BaSr2Ru3O9 [P4/mmm] (+0.5% biaxial strain in the (100) plane) was studied in PBEsol (remark: doubtful), where its D(E) averaged from about 0.4 eV below to about 0.4 eV above E<sub>F</sub> equals 0.592 states/eV per atom, its largest single-site spin moment (m<sub>max</sub>) equals 1.243 μB and its ΔE vs. the undeformed cell equals 0.629 meV atom⁻¹.